When tetrakis(tert-butoxo)hafnium adsorbed on a full inhibitor layer of acetic acid (bound by AcOH → C2H3O2* + ½ H2; 7.4 per nm²), less one molecule per cell, on clean (110) surface of tungsten (1.48 nm² cell) is calculated with r2SCAN+rVV10 (remark: not checked against measurements), the molecular E_ads, negative for exothermic adsorption is -0.64 eV. We ran CCSD(T)//ωB97X-D3(BJ) on the dissociative (e,2e) reaction of gas-phase SnF3 leading to neutral SnF2 and the F⁺ ion (remark: not checked against measurements) and found that its thermochemical onset at 0 K is 19.89 eV. When an O atom (neighbours Ga at 1.85 Å (which has 4 O), Zn at 1.95 Å (4 O), In at 2.09 Å (4 O); 3.35 Å from the defect) at an O vacancy (charge 0; the missing O was bonded to 1 In, 2 Ga and 1 Zn; nearest metals Ga at 1.6 Å, In at 1.6 Å, Zn at 1.9 Å, Ga at 3.2 Å and Ga at 3.2 Å) in a-In–Ga–Zn–O with cation ratio In:Ga:Zn = 1:2:1 is calculated with r2SCAN (remark: such values missed their lab check; a learned potential made the glass; includes a lasting rearrangement of the glass), the ¹⁷O quadrupolar coupling constant C_Q is 5.10 MHz and the EFG tensor asymmetry is 0.46. When the band of the Si-Si stretch of SiH3 bonded to Si (mixed with the Si-Si stretch of SiH2 bonded to two Si; motion of the slab's own bonds; one mode per cell) at the reacting site after the step Si2H6(g) → Si2H5* + H* (at an adatom and the nearest rest atom (bare Si and bare Si)) on clean Si(111)-2×2 with adatoms (1.5 nm² cell) is calculated with PBEsol (remark: the product may have lower forms), the harmonic frequency is 387 1/cm. We ran TASK on r2SCAN geometries on Sc-doped InGaZnO4 (R3m, 6.25% of In sites, 7.7×10²⁰ cm⁻³) (crystal with Ga and Zn in separate layers, periodic array of neutral dopants, at the undoped r2SCAN lattice, no spin-orbit coupling) (remark: not checked against measurements) and found that its host-band free-carrier count per dopant is 0.00. When Ni hopping between interstitial positions in C [Fd-3m, #227] (path: the lowest for long-range travel, charge 0) is calculated with PBEsol (remark: the same calculation in r2SCAN missed its lab check), the activation volume for migration (positive when the barrier increases with pressure) is -1.4 Å3, the dE_m/dε for in-plane biaxial strain, (001) plane (ε > 0 in tension, min. over orientations) is 64 meV/%, the strain derivative of the migration barrier for biaxial strain in the (001) plane (tensile positive), maximum over orientations is 70 meV/%, the lower limit over orientations of the slope of hopping barrier versus tensile strain, uniaxial loading along [110] is -108 meV/% and the highest change in migration barrier per unit tensile strain over all orientations, uniaxial stress along [110] is 172 meV/%. When a Gd-for-Si substitution (Gd_Si) in 4H-SiC (4H polytype, quasi-cubic (k) Si site, charge -1, no free-carrier scattering, 1e20 defects/cm³) is calculated with r2SCAN + T-matrix and Boltzmann transport (remark: this method missed its lab check on dopants that give free carriers; the defect's scattering is probably a little low), the avg. phonon-defect relaxation rate 1/τ_def (f = 2 THz) is 7.0 ns⁻¹, the avg. phonon-defect relaxation rate 1/τ_def (f = 3 THz) is 960 ns⁻¹, the avg. phonon-defect relaxation rate 1/τ_def (f = 4 THz) is 140 ns⁻¹, the avg. phonon-defect relaxation rate 1/τ_def (f = 6 THz) is 66 ns⁻¹, the avg. phonon-defect relaxation rate 1/τ_def (f = 8 THz) is 89 ns⁻¹ and the avg. phonon-defect relaxation rate 1/τ_def (f = 12 THz) is 89 ns⁻¹. When a Ga atom (bonded to 4 O; 3.88 Å from the defect) at an O vacancy holding one H (charge +1; as H on metal; the missing O was bonded to 2 In, 1 Ga and 1 Zn; nearest metals Ga at 1.8 Å, Zn at 2.0 Å, In at 2.5 Å, In at 3.1 Å and In at 3.7 Å) in amorphous InGaZnO4 with a low mass density of 5.24 g cm⁻³ is calculated with r2SCAN (remark: such values missed their lab check; a learned potential made the glass), the gallium-71 quadrupolar coupling C_Q is 25.6 MHz and the EFG tensor asymmetry is 0.72. We ran r2SCAN on an In atom (bonded to 6 O; 3.65 Å from the defect) at interstitial H (charge -1; as a hydroxyl; nearest metals Zn at 2.4 Å, In at 2.6 Å, Zn at 2.6 Å, In at 2.7 Å and Zn at 2.9 Å) in a-In–Ga–Zn–O with cation ratio In:Ga:Zn = 5:1:3 (remark: not checked against measurements; a learned potential made the glass; it may ionize in a larger cell; metals trap two of the electrons, and in HSE06 such forms are almost never as stable as charge +1; includes a lasting rearrangement of the glass; without the cell's charged background, about 0.2 eV higher per unit of positive charge; with the core hole its sign may differ) and found that its In 1s binding energy shift without final-state effects, relative to the In average in the defect-free film is 0.04 eV and its defect-induced initial-state shift in the In 1s binding energy of the same atom is 0.12 eV. We ran ωB97M-V//ωB97X-D3(BJ) on the gas-phase DI process e⁻ + V(SH)2 → 2e⁻ + V(SH)⁺ + SH (remark: not checked against measurements) and found that its thermochemical onset at 0 K is 10.43 eV. We ran r2SCAN+rVV10 on a surface Al atom (bonded to 6 Ru and 3 Al, and to S of the adsorbate; 0.2 Å below the adsorbate-free surface's top heavy atom) beside intact adsorbed thiophene on clean RuAl(110) surface (coverage 1.00 per nm²) (remark: at best metastable, as a reacted form is lower) and found that its smallest bonded Al–Ru distance is 2.39 Å, its length of the longest aluminum–ruthenium bond is 2.64 Å, its length of the shortest aluminum–aluminum bond is 2.75 Å, its longest Al–Al bond length is 2.97 Å and its surface–adsorbate Al–S bond length is 2.45 Å. When [Ti(C2H5NO2)(OH)3(H2O)2]⁺(aq) (distorted octahedral, singlet, ligand bound by 1 carboxyl O, protonated at amine N; ligand, in any protonation state: glycinate) is calculated with B3LYP-D4/C-PCM with no outer waters, the largest harmonic wavenumber is 3825 1/cm.